Simulation summary

At the r2SCAN meta-GGA level, SrCaZnN$_2$ (No. 107) (remark: without LO-TO splitting) shows an ω$_{max}$(Γ) of 693 cm-1. According to r²SCAN+U, MnGa$_2$WO$_8$ (No. 65) (remark: without LO-TO splitting) has an ω$_{max}$(Γ) of 874 cm-1. According to r2SCAN meta-GGA, AmAsO$_4$ (No. 88) has a square root of the c-axis mean-square displacement (MSD) of Am at 298 K of 0.064 Å, a √⟨u_⊥c²⟩ of Am at 298 K of 0.069 Å, a square root of the c-axis mean-square displacement (MSD) of As at 298 K of 0.065 Å, a √⟨u_⊥c²⟩ of As at 298 K of 0.058 Å, a square root of the c-axis mean-square displacement (MSD) of O at 298 K of 0.083 Å and a √⟨u_⊥c²⟩ of O at 298 K of 0.083 Å. According to r2SCAN meta-GGA, YBiO$_3$ (No. 161) has a high-frequency dielectric constant of 4.87, an ε$_0$ − ε$_∞$ of 19.3, a n of 2.21, an optical birefringence of 0.035, a normal-incidence reflectance below the band gap of 0.142 and an electronic polarizability α$_e$ of 10.7 Å³ per formula unit. According to r2SCAN meta-GGA, trechmannite (AgAsS$_2$) (for T = 300 K) has a Λ$_{median}$ of heat-carrying phonons of 40 nm, a median group velocity v$_g$ of the heat carriers of 1.6 km/s and a median relaxation time τ of the heat carriers of 17 ps. According to r2SCAN meta-GGA, CaYO(BO$_3$) (No. 62) (for T = 300 K) has a lattice thermal conductivity κ$_L$ of an individual 100 nm crystallite along the a axis of 2.8 W m⁻¹ K⁻¹, a phonon thermal conductivity in the b direction inside one 100 nm grain of 5.8 W m⁻¹ K⁻¹ and a c-axis κ$_{ph}$ within one 100 nm crystallite of 3.0 W m⁻¹ K⁻¹. According to r2SCAN meta-GGA, CaMgNiH$_4$ (No. 198) has a position of the strongest Raman peak of 51 cm-1, a percentage of the total Raman spectral area in the strongest line of 36, a scattering efficiency of the most intense Raman band of 4000 ×10⁻⁹ per cm per sr, a total Raman efficiency S$_{tot}$ of 11000 ×10⁻⁹ per cm per sr and a mean optical dielectric constant of 6.48. According to r2SCAN meta-GGA, beta-Ti$_3$Au (No. 223) has an orientation-averaged linear CTE (100 K) of 6.4 ×10⁻⁶ K⁻¹, an orientation-averaged linear CTE (200 K) of 9.4 ×10⁻⁶ K⁻¹, an orientation-averaged linear CTE (300 K) of 10.2 ×10⁻⁶ K⁻¹, an orientation-averaged linear CTE (400 K) of 10.5 ×10⁻⁶ K⁻¹, an orientation-averaged linear CTE (500 K) of 10.7 ×10⁻⁶ K⁻¹ and an orientation-averaged linear CTE (700 K) of 10.9 ×10⁻⁶ K⁻¹.